Calculated properties

PET-OMAD-S (machine-learned potential) gives Te [P3121, No. 152] (4 GPa) (remark: doubtful) a H − H(Pm-3m) of -1.69 meV atom⁻¹.
PET-MAD-S 1.6 (machine-learned potential) gives tetragonal BaTiO3 (4 GPa) a H − H(Pm-3m) of -1.85 meV atom⁻¹.
PBE gives diamond-cubic Si [Fd-3m] (at 10 GPa) a H − H(Pm-3m) of -90.79 meV atom⁻¹.
r2SCAN predicts that SrSnO3 [Imma, No. 74] (2.5 GPa) has a H − H(Pm-3m) of -32.84 meV atom⁻¹.
r2SCAN predicts that cubic PbHfO3 (p = 4 GPa, initial space group Pmmm) (remark: doubtful: it includes the strain energy of another functional's geometry) has a H − H(Pm-3m) of -0.01 meV atom⁻¹.
MACE-MPA-0 (machine-learned potential) predicts that L12 Fe3Pd [Pm-3m] (at 3 GPa, started as P4/mmm) has a H − H(Pm-3m) of -0.01 meV atom⁻¹.
RPBE gives SrNbO3 [Cmcm, No. 63] (5 GPa) (remark: doubtful: it includes the strain energy of another functional's geometry) a H − H(Pm-3m) of 139.1 meV atom⁻¹.